compound  space group  case  theory  remark  energy of formation [eV]
HfTa<sub>3</sub>Si<sub>2</sub>  Fmm2, orthorhombic  neutral vacant Hf site (Va<sub>Hf</sub>), 36-atom cell, from the pure elements  PBEsol  -  3.65
Zr2Sn  Pnma  neutral Sn-on-Zr antisite (site 2 of 2), 24-atom cell, Zr-rich  HSE06  doubtful: it includes the strain energy of another functional's geometry  2.25
Hf<sub>2</sub>TiGe<sub>2</sub>  P4/mbm, tetragonal  neutral C interstitial (C<sub>i</sub>), 30-atom cell, from the pure elements  r2SCAN  -  -1.55
Sr<sub>6</sub>PtBi<sub>2</sub>  P-62m, hexagonal  neutral antisite Pt on the Bi sublattice (Pt<sub>Bi</sub>), 27-atom cell, from the pure elements  PET-MAD-S 1.6 (machine-learned potential)  -  1.26
Ca<sub>2</sub>RhPd<sub>3</sub>Ge<sub>4</sub>  P-4m2, tetragonal  neutral vacant Pd site (Va<sub>Pd</sub>) (4-fold site), 40-atom cell, from the pure elements  HSE06  doubtful: it includes the strain energy of another functional's geometry  1.91
Ta<sub>2</sub>CrC<sub>3</sub>  P-3m1, trigonal  neutral antisite Cr on the Ta sublattice (Cr<sub>Ta</sub>) (site 1 of 3), 48-atom cell, from the pure elements  HSE06  doubtful: it includes the strain energy of another functional's geometry  2.12
Hf<sub>3</sub>Ta<sub>2</sub>NbC<sub>6</sub>  P-3m1, trigonal  neutral antisite Ta on the Hf sublattice (Ta<sub>Hf</sub>) (site 2 of 2), 36-atom cell, from the pure elements  SevenNet-l3i5 (machine-learned potential)  -  0.82
ZrRhNiIn  F-43m  neutral Rh vacancy, 32-atom cell, from the pure elements  SevenNet-0 (machine-learned potential)  -  1.32
WMoS<sub>3</sub>Te  R3m, rhombohedral  neutral antisite Te on the Mo sublattice (Te<sub>Mo</sub>), 54-atom cell, from the pure elements  rVV10  -  4.86
Sc<sub>6</sub>IrAg<sub>5</sub>  C2/m, monoclinic  neutral vacant Ag site (Va<sub>Ag</sub>) (site 1 of 3), 36-atom cell, from the pure elements  r²SCAN+rVV10  doubtful: it includes the strain energy of another functional's geometry  1.12
InAl<sub>3</sub>As<sub>4</sub>  I2<sub>1</sub>2<sub>1</sub>2<sub>1</sub>, orthorhombic  neutral vacant As site (Va<sub>As</sub>) (next to 4 Al), 32-atom cell, from the pure elements  r2SCAN  -  4.51
ZrTi<sub>2</sub>Sn<sub>2</sub>S<sub>10</sub>  P3m1, trigonal  neutral O interstitial (O<sub>i</sub>), 45-atom cell, from the pure elements  MACE-MPA-0+D3(BJ) (machine-learned potential)  -  -1.41
SnGe<sub>2</sub>Si<sub>3</sub>N<sub>8</sub>  R3m, rhombohedral  neutral vacant N site (Va<sub>N</sub>) (next to 3 Si and 1 Sn), 28-atom cell, from the pure elements  mBEEF  doubtful: it includes the strain energy of another functional's geometry  3.13
CePdSb<sub>2</sub>  P4/nmm, tetragonal  neutral vacant Sb site (Va<sub>Sb</sub>) (4-fold site), 32-atom cell, from the pure elements  r²SCAN+SOC  doubtful: it includes the strain energy of another functional's geometry  2.20
V<sub>3</sub>Mo  Fm-3m, cubic  neutral vacant vanadium site (Va<sub>V</sub>) (next to 8 V), 32-atom cell, V-rich  PBEsol  -  2.93
Ti<sub>5</sub>Cu<sub>2</sub>Al<sub>3</sub>  P-1, triclinic  neutral antisite Cu on the Ti sublattice (Cu<sub>Ti</sub>) (next to 8 Al and 4 Ti), 30-atom cell, from the pure elements  PET-OMAD-S (machine-learned potential)  -  0.57
Hf2Ti4In3  C2/m  neutral Hf-on-Ti antisite (next to 1 Hf, 6 In and 5 Ti), 27-atom cell, from the pure elements  r²SCAN+SOC  doubtful: it includes the strain energy of another functional's geometry  -0.02
Ge<sub>2</sub>TeS<sub>2</sub>  Cc, monoclinic  neutral vacant Ge site (Va<sub>Ge</sub>) (4-fold site), 30-atom cell, from the pure elements  vdW-DF-C09  doubtful: it includes the strain energy of another functional's geometry  1.39
Zr<sub>2</sub>WMo<sub>3</sub>  R-3m, rhombohedral  neutral antisite W on the Mo sublattice (W<sub>Mo</sub>), 24-atom cell, from the pure elements  rSCAN  -  0.00
Y<sub>2</sub>Pd<sub>6</sub>B  P4/mmm, tetragonal  neutral vacant Pd site (Va<sub>Pd</sub>) (14-fold site), 36-atom cell, from the pure elements  HSE06  doubtful: it includes the strain energy of another functional's geometry  1.31
BaTiO3  Pm  neutral Ba vacancy, 30-atom cell, from the pure elements  PBEsol  doubtful  9.10
MgRhIn<sub>2</sub>  Cmcm, orthorhombic  neutral N interstitial (N<sub>i</sub>), 24-atom cell, from the pure elements  PBEsol  -  0.74
La<sub>2</sub>Pd<sub>3</sub>Ga<sub>4</sub>Sn  P-4m2, tetragonal  neutral antisite La on the Ga sublattice (La<sub>Ga</sub>) (site 3 of 3), 30-atom cell, from the pure elements  PBEsol  -  1.55
mercury(II) selenide  -  neutral vacant Hg site (Va<sub>Hg</sub>) in a sheet, 32-atom cell, Hg-rich  r2SCAN  -  1.19